DFT results

[HSE06] TiKCs2F6 (Immm): calculated smallest direct band-gap energy E_g,dir = 3.26 eV
[r2SCAN] Mg24La5 (I-43m): G-modulus = 15.5 GPa, tensile modulus = 40.5 GPa, Poisson ratio (ν) = 0.31, volumetric mass density = 2.80 g cm⁻³, bulk modulus B = 35.0 GPa, elastic anisotropy (universal index) = 0.33
[r2SCAN] Ga3Ru2La (P6/mmm): number of electrons in occupied 4s states per Ga atom = 1.0, occupied Ga 4s band centre relative to E_F = -7.00 eV, number of electrons in occupied 4p states per Ga atom = 2.0, occupied Ga 4p band centre relative to E_F = -3.66 eV
[r2SCAN+rVV10] ThNa2GeSe4 (P2/m): volume = 26 Å^3/atom